Computed values

Task: estimate the r²SCAN result for a S substitutional on O (S_{O}) (site 3 of 3) in strontium tellurite (space group P2₁/c, no. 14) (1/24 substitution).
Answer: lattice parameter a 6.865 Å, cell parameter along the b axis 7.227 Å, length of lattice vector c 8.914 Å, average distance from the dopant site to its nearest neighbor 2.316 Å and change in average atomic volume 3.041 %

Task: estimate the r²SCAN result for In substituting for Pb (next to 6 Te) in Pb3Sn3SeTe5 (space group P2/m) (1 in 6).
Answer: lattice parameter a 7.763 Å, cell parameter along the b axis 4.507 Å, length of lattice vector c 11.06 Å, average distance from the dopant site to its 6 nearest neighbors 3.157 Å and change in average atomic volume -1.427 %

Q: What does r²SCAN give for an As substitutional on Si (As_{Si}) in CoNi₃Si₈ (space group Fmmm, no. 69) (1/16 substitution)?
A: The lattice parameter a is 7.590 Å, the cell parameter along the b axis is 7.607 Å, the length of lattice vector c is 10.81 Å, the average distance from the dopant site to its 4 nearest neighbors is 2.371 Å and the change in average atomic volume is 2.090 %.

Task: estimate the PBEsol result for Ti₈AlSb₂ (space group C2/m, no. 12).
Answer: lattice parameter a 14.48 Å, cell parameter along the b axis 4.121 Å, length of lattice vector c 6.897 Å, volumetric mass density 5.720 g/cm3, average distance from each atom to its closest neighbor 2.748 Å and cell angle beta (conventional cell) 112.8 deg

Q: What does r2SCAN+rVV10 give for a vanadium substitutional on Sb in Sb₂Se₂Te (space group R3̄m, no. 166) (1/14 substitution)?
A: The lattice parameter a is 4.092 Å, the length of lattice vector c is 29.56 Å, the average distance from the dopant site to its 6 nearest neighbors is 2.733 Å and the change in average atomic volume is -1.886 %.

Task: estimate the r²SCAN result for a Sn substitutional on Si (Sn_{Si}) in B20 nickel monosilicide (space group P2₁3, no. 198) (dopant: Sn, 25%).
Answer: lattice parameter a 4.645 Å, average distance from the dopant site to its 7 nearest neighbors 2.574 Å and change in average atomic volume 12.45 %

Q: What does PBEsol give for N substituting for C in UB2C (space group R-3m) (1 in 6)?
A: The lattice parameter a is 6.471 Å, the length of lattice vector c is 10.54 Å, the average distance from the dopant site to its 2 nearest neighbors is 1.464 Å and the change in average atomic volume is -0.590 %.

Q: What does r²SCAN give for AuCuSn₂ (space group P3̄m1, no. 164)?
A: The lattice parameter a is 4.251 Å and the length of lattice vector c is 15.91 Å.

Q: What does r²SCAN give for La₃AuAl₃Si₂ (space group P31m, no. 157)?
A: The lattice parameter a is 7.294 Å and the length of lattice vector c is 4.440 Å.

Task: estimate the r²SCAN result for ScHfPt4Si2 (space group Amm2).
Answer: lattice parameter a 6.911 Å, cell parameter along the b axis 3.790 Å and length of lattice vector c 9.698 Å

Task: estimate the r²SCAN result for TaRhZn2 (space group P4mm).
Answer: lattice parameter a 2.985 Å and length of lattice vector c 6.628 Å

Task: estimate the r²SCAN result for Y3TiFe8 (space group Cm) (remark: doubtful).
Answer: lattice parameter a 8.869 Å, cell parameter along the b axis 5.123 Å and length of lattice vector c 8.866 Å

Q: What does r²SCAN give for Ru₂RhAl₃ (space group P4/mmm, no. 123)?
A: The lattice parameter a is 2.979 Å and the length of lattice vector c is 8.951 Å.

Task: estimate the r²SCAN result for a Ge substitutional on Si (Ge_{Si}) in petedunnite (CaZnSi₂O₆) (1/8 substitution).
Answer: lattice parameter a 9.863 Å, cell parameter along the b axis 8.954 Å, length of lattice vector c 5.281 Å, average distance from the dopant site to its 4 nearest neighbors 1.756 Å and change in average atomic volume 1.017 %

Q: What does r²SCAN give for a Zn substitutional on In (Zn_{In}) in InGaAl₄P₆ (space group P3m1, no. 156) (1/4 substitution)?
A: The lattice parameter a is 3.896 Å, the length of lattice vector c is 19.22 Å, the average distance from the dopant site to its 4 nearest neighbors is 2.354 Å and the change in average atomic volume is -1.241 %.

Q: What does r²SCAN give for HfTiGe2O8 (space group Imm2)?
A: The lattice parameter a is 6.394 Å, the cell parameter along the b axis is 6.499 Å and the length of lattice vector c is 6.025 Å.

Task: estimate the r²SCAN result for a Hf substitutional on Ga (Hf_{Ga}) in 2H-gallium arsenide (dopant: Hf, 12.5%).
Answer: lattice parameter a 4.056 Å, length of lattice vector c 6.634 Å, average distance from the dopant site to its 4 nearest neighbors 2.572 Å and change in average atomic volume 3.914 %

Task: estimate the r²SCAN result for Co2ZrSi2 (space group I4/mmm).
Answer: lattice parameter a 3.718 Å and length of lattice vector c 9.608 Å

Task: estimate the r²SCAN result for O substituting for N (site 2 of 2) in Ti4N3 (space group R-3m) (1 in 12).
Answer: lattice parameter a 2.993 Å, length of lattice vector c 28.90 Å, average distance from the dopant site to its 6 nearest neighbors 2.140 Å and change in average atomic volume 0.035 %

Task: estimate the PBEsol result for a Cd substitutional on Ag (Cd_{Ag}) (next to 6 Ag, 3 Co and 3 Ni) in Co₅Ni₃Ag₂ (space group P3m1, no. 156) (dopant: Cd, 25%).
Answer: lattice parameter a 2.570 Å, length of lattice vector c 20.78 Å, average distance from the dopant site to its 12 nearest neighbors 2.672 Å and change in average atomic volume 0.797 %

Task: estimate the r²SCAN result for a Ge substitutional on Si (Ge_{Si}) (site 2 of 3) in La₂Pt₃NiSi₄ (space group C222, no. 21) (1/12 substitution).
Answer: lattice parameter a 6.026 Å, cell parameter along the b axis 6.047 Å, length of lattice vector c 9.848 Å, average distance from the dopant site to its 4 nearest neighbors 2.508 Å and change in average atomic volume 0.471 %

Q: What does r²SCAN give for an Al substitutional on Ga (Al_{Ga}) in chalcopyrite copper gallium telluride (space group I4̄2d, no. 122) (1/10 substitution)?
A: The lattice parameter a is 6.033 Å, the length of lattice vector c is 12.02 Å, the average distance from the dopant site to its 4 nearest neighbors is 2.641 Å and the change in average atomic volume is 0.051 %.

Task: estimate the r²SCAN result for a Se substitutional on S (Se_{S}) in La₂BiS (space group R3̄m, no. 166) (dopant: Se, 14.3%).
Answer: lattice parameter a 4.454 Å, length of lattice vector c 21.79 Å, average distance from the dopant site to its 6 nearest neighbors 3.109 Å and change in average atomic volume 0.781 %

Task: estimate the PBEsol result for a Bi substitutional on Sn (Bi_{Sn}) in UNi₄Sn (space group F4̄3m, no. 216) (1/4 substitution).
Answer: lattice parameter a 6.971 Å, average distance from the dopant site to its 16 nearest neighbors 2.957 Å and change in average atomic volume 1.129 %

Q: What does r²SCAN give for RhPt₅In₂ (space group Pbam, no. 55)?
A: The lattice parameter a is 5.674 Å, the cell parameter along the b axis is 11.35 Å and the length of lattice vector c is 3.974 Å.

Task: estimate the r²SCAN result for a Lu substitutional on Ca (Lu_{Ca}) in ilmenite-type calcium stannate (1/8 substitution).
Answer: lattice parameter a 5.537 Å, length of lattice vector c 15.17 Å, average distance from the dopant site to its 6 nearest neighbors 2.267 Å and change in average atomic volume 0.402 %

Q: What does r²SCAN give for CsKZnSn (space group Ama2, no. 40)?
A: The lattice parameter a is 6.804 Å, the cell parameter along the b axis is 8.243 Å, the length of lattice vector c is 11.48 Å, the volumetric mass density is 3.673 g/cm3, the average distance from each atom to its closest neighbor is 3.186 Å and the shortest nearest-neighbor distance is 2.584 Å.

Task: estimate the r²SCAN result for a S substitutional on O (S_{O}) (site 1 of 3) in ordered Cd₀.₂₅Zn₀.₇₅O (space group Pmn2₁, no. 31) (1/16 substitution).
Answer: lattice parameter a 6.723 Å, cell parameter along the b axis 5.853 Å, length of lattice vector c 5.360 Å, average distance from the dopant site to its 4 nearest neighbors 2.343 Å and change in average atomic volume 3.096 %

Q: What does r²SCAN give for Sc₆Sn₂O (space group Fm3̄m, no. 225)?
A: The lattice parameter a is 8.948 Å.

Task: estimate the r²SCAN result for Cr substituting for Ni in LaNiO3 (space group R-3c) (1 in 8).
Answer: lattice parameter a 5.478 Å, length of lattice vector c 13.11 Å, average distance from the dopant site to its 6 nearest neighbors 1.918 Å and change in average atomic volume 2.122 %

Task: estimate the r²SCAN result for Rh₃Si (space group I4/mcm, no. 140).
Answer: lattice parameter a 5.176 Å and length of lattice vector c 7.959 Å

Experiment gives PuNi3 (R-3m) a = 5, c = 24.35 Å (PuNi3 type).
Q: What does PBEsol give for PuNi₃ (space group R3̄m, no. 166)?
A: The lattice parameter a is 4.856 Å and the length of lattice vector c is 23.90 Å.